Q: What does DFT-PBEsol give for FeMnPdPt (Cmmm) (+1% (001) biaxial strain)?
A: The cell length a is 7.726 Å, the unit-cell edge length b is 10.68 Å, the c lattice constant is 2.709 Å, the volumetric mass density is 12.25 g cm⁻³, the average distance from each atom to its closest neighbor is 2.622 Å and the shortest bond length from Mn to its first coordination sphere is 2.666 Å.